{"compound": "RhAl (CsCl prototype), Σ3 (112)[1-10] symmetric tilt grain boundary, S on Rh site", "system": "A = 0.87 nm² per solute", "method": "RPBE", "remark": "not checked against measurements", "segregation energy from a substitutional site in bulk RhAl (negative if bound) (most stable site) [eV]": -1.20}